According to Boltzmann equation in PET-MAD, on a structure that the potential relaxed and DFT didn't, LiPN2 (space group I-42d) (temperature: 300) has an off-diagonal share of the lattice thermal conductivity at room temperature in an MLIP-based BTE calculation of 1.00 %, a fraction of the scattering of heat-carrying phonons arising from four-phonon (4ph) processes at room temperature in a Boltzmann transport calculation with a machine learning interatomic potential (MLIP) of 4.8 %, a phonon mean-free-path at a normalised accumulated thermal conductivity of 0.5 at room temperature (Peierls–Boltzmann equation, ML interatomic potential) of 62.4 nm, a phonon thermal conductivity along a at room temperature from the BTE with MLIP force constants of 38.61 W/m-K, a lattice contribution to the thermal conductivity along b at room temperature (Boltzmann transport, ML interatomic potential) of 38.61 W/m-K and a phonon thermal conductivity along the c axis at room temperature from the BTE with an ML potential of 42.37 W/m-K.